free-standing fluorite (Fm-3m) CeO2(111) slab with 5 cation layers, each surface carrying 1 added H2O per 51 Å² | r²SCAN on r²SCAN+rVV10 geometries (remark: not checked against measurements) | energy relative to the bulk cubic (fluorite, Fm-3m) phase and free H2O at 0 K 208.1 meV per cation